Calculated properties

According to AM05, AgAu₅Cu (Imm2) has a calculated band gap of 0.00 eV.
At the PET-OMat-S (machine-learned potential) level, Ni3Pt4Cu (P4/mmm) (+1% uniaxial strain along [001]) shows a volume per atom of 13.5 Å3/atom.